DFT results

According to PBEsol+D3(BJ), SiPCl [P1] (+1.6% uniaxial strain along [001], other dimensions held) (remark: doubtful) has a mean electron effective mass of 0.91 electron masses. Experimentally, SnO2 (P42/mnm) at ambient pressure has an electron mass of 0.3 m_e (density-of-states). According to PBEsol+D3, pyrite-type SnO2 [Pa-3] (at 4 GPa) has a mean electron effective mass of 0.11 electron masses. At the PBEsol level, S3SeTeZn5 [Imm2] (-1.5% biaxial strain parallel to (001), zero out-of-plane strain) shows a mean electron effective mass of 0.13 electron masses. At the PBEsol level, rhombohedral CsGeBr3 [R3m] (remark: doubtful: the result may have an error that comes from the set-up or the analysis) shows a mean electron effective mass of 0.11 electron masses. According to GLLB-SC, GaN2Sc [P3m1] has a mean electron effective mass of 0.23 electron masses. At the SCAN level, O6PbSn2Sr [I-42m] (-1.5% [110] uniaxial strain) shows a mean electron effective mass of 0.41 electron masses. According to GFN1-xTB (tight binding), WMo3S6Se2 [Cm] (at 6 GPa) (remark: doubtful) has a mean electron effective mass of 0.97 electron masses. At the r2SCAN+rVV10 level, CFKMnO3 [P-6m2] (remark: not the ground state) shows a mean electron effective mass of 0.50 electron masses. At the GFN1-xTB (tight binding) level, ZrS2 [P21/c] (remark: doubtful) shows a mean electron effective mass of 3.20 electron masses. At the PBE level, Br6CdCs2Pb [Fm-3m] (+2% biaxial strain parallel to (001), zero out-of-plane strain) shows a mean electron effective mass of 0.27 electron masses. At the LDA level, gamma-silver sulfoiodide shows a mean electron effective mass of 0.22 electron masses. At the LDA level, BiCl6LiRb2 [P4/mmm] shows a mean electron effective mass of 0.20 electron masses. At the PBE level, Li2BiNbO6 [Amm2] (remark: doubtful) shows a mean electron effective mass of 0.66 electron masses. According to PBE, titanium orthosilicate [P2] (under biaxial strain of +2.4% in the (001) plane) (remark: doubtful) has a mean electron effective mass of 5.71 electron masses. At the LDA level, Hf5N8Si [R-3m] shows a mean electron effective mass of 0.33 electron masses. According to PBEsol, Sr2ZrHfO6 [Amm2] has a mean electron effective mass of 0.66 electron masses.